Simulation summary

We ran DFT-r2SCAN on monoclinic BaBiO$_3$ in C2/m (+2% biaxial strain parallel to (001)) and found that its longest O bond length in the first coordination shell is 2.323 Å and its ε$_{zz}$ (z normal to the (001) plane) is -1.782 %.
We ran DFT-r2SCAN on GeSe2O6 in P21/c (+1% biaxial strain in the (100) plane) and found that its longest O bond length in the first coordination shell is 1.895 Å and its ε$_{zz}$ (z normal to the (100) plane) is -0.413 %.
When HfSnO$_4$ in C2/c (+0.75% biaxial strain parallel to (100)) is calculated with DFT-r2SCAN, the longest O bond length in the first coordination shell is 2.219 Å and the ε$_{zz}$ (z normal to the (100) plane) is -0.413 %.
When Ca$_2$VO$_3$ in Immm (uniaxial strain ε = -0.8% along [010]) is calculated with DFT-HSE06, the longest O bond length in the first coordination shell is 2.410 Å and the average lateral strain is 0.145 %.
We ran DFT-r2SCAN on β-Ga$_2$O$_3$ (-1.5% biaxial strain parallel to (010)) and found that its longest O bond length in the first coordination shell is 2.076 Å and its ε$_{zz}$ (z normal to the (010) plane) is 0.964 %.
We ran DFT-PBEsol on CuCrO$_2$ in Cmcm (at 6 GPa) and found that its longest O bond length in the first coordination shell is 1.952 Å and its ΔV/V is -4.020 %.
When Ba2SrO3 in Cmcm (at 4.5 GPa) is calculated with DFT-r2SCAN, the longest O bond length in the first coordination shell is 2.754 Å and the ΔV/V is -5.065 %.
When LiO2Cl in Cmcm (at 3 GPa) is calculated with HSE06+D3, the longest O bond length in the first coordination shell is 1.540 Å and the ΔV/V is -10.70 %.